the gas-phase reaction MoF6 + H2 → MoHF5 + HF by PBE0-D3(BJ) (remark: not checked against measurements) → one-step barrier height in enthalpy at 298 K with respect to the free reactants 157.9 kJ mol⁻¹, activation entropy at 298 K and 1 bar for a single step, relative to separated reactants -103 J/(mol K)